Simulation summary

* ordered ZnS0.25Se0.25Te0.5 in R3m, S_Te^{×} center (site 1 of 2), supercell of 32 atoms: vdW-DF3-opt1 theoretical largest energy gap near the Fermi level 0.254 eV, theoretical E_gap (HOMO-LUMO) 0.254 eV
* ordered InP0.75As0.25 in Pmm2, Se_As center, 1 out of 4: HSE06 theoretical largest energy gap near the Fermi level 0.967 eV, theoretical E_gap (HOMO-LUMO) 0.000 eV